LuNi6Se8 (Fm-3m); BLYP (remark: doubtful: it includes the strain energy of another functional's geometry); E_f: -0.33 eV per atom
Ba3 O2 P2 Se6 (No. 164); DFT (r2SCAN); E_f: -1.72 eV per atom